At the r²SCAN level, Mg at the interface of a Σ13 (510)[001] symmetric tilt bicrystal of fcc Cu (substituting for Cu, 1.02 solute atoms per nm²) shows a minimum Mg-Cu internuclear distance of 2.69 Å, a Mg solute Bader net charge of 1.60 e and an expansion normal to the boundary relative to the clean boundary of 0.04 Å.